{"compound": "gaseous SnH2F2⁻", "system": "doublet, anion of: difluorodihydridotin", "method": "ωB97X-D3(BJ)", "distance between the central Sn atom and a coordinating H atom [angstrom]": 1.738, "distance between the central Sn atom and a coordinating F atom [angstrom]": 2.079, "F-Sn-F bond angle [deg]": 167, "angle F-Sn-H [deg]": 94, "H-Sn-H bond angle [deg]": 109}
{"compound": "gaseous SnH2(PMe3)", "system": "name: dihydrido(trimethylphosphine)tin", "method": "ωB97X-D3(BJ)", "distance between the central Sn atom and a coordinating H atom [angstrom]": 1.774, "d(Sn–P) [angstrom]": 2.580, "H-Sn-H bond angle [deg]": 92, "angle H-Sn-P [deg]": 83}